At the PBE0-D3(BJ)//ωB97X-D3(BJ) level, the gas-phase ion-pair formation e⁻ + GaBr3(NHMe2) → GaBr3⁻ + HNMe2⁺ + e⁻ (remark: not checked against measurements) shows a 0 K thermochemical threshold energy of 7.51 eV.